Calculated properties

wurtzite GaN (P63mc), vacancy on the nitrogen sublattice neighboring a zinc-for-gallium substitution, charge +1, spin 1/2, about Cs symmetry, nucleus: Ga with 4 N at 1.93 to 1.99 Å, 6.24 Å from the atom with the most spin by r2SCAN on HSE06 geometries (remark: this charge is never the stable one) → nuclear quadrupole coupling constant (NQCC) of gallium-69 12.9 MHz, integrated spin magnetization in the atom's Voronoi volume 0.003 electrons